First-principles data

γ-InSe in space group R3m with As on 2% of its Se sites, N(As) = 3.4×10²⁰ cm⁻³ (bulk layered crystal, periodic array of neutral dopants, site beside 3 In (in its layer's lower half, along z), at the undoped r2SCAN+rVV10 lattice, site symmetry 3m, no spin-orbit coupling) was studied in TASK on r2SCAN+rVV10 geometries (remark: not checked against measurements; another form is close in energy, and other methods may prefer it), where its number of free holes per dopant atom equals 1. a short-circuited RuO<sub>2</sub>(100)/Hf<sub>0.5</sub>Zr<sub>0.5</sub>O<sub>2</sub>(001)/RuO<sub>2</sub>(100) capacitor with a polar Pca2_1 film and O-terminated electrodes (8 cation planes thick, ordered alloy, rutile RuO2 strained to fit the film, abrupt single-domain model, polarization counted from cubic fluorite, with 1 O added for each outermost cation at its top interface, polarized away from the top interface) was studied in LDA on r2SCAN+rVV10 geometries (remark: not checked against measurements; sensitive to spin), where its out-of-plane electric field in the film (negative when opposite to the polarization) equals -9.4 MV/cm.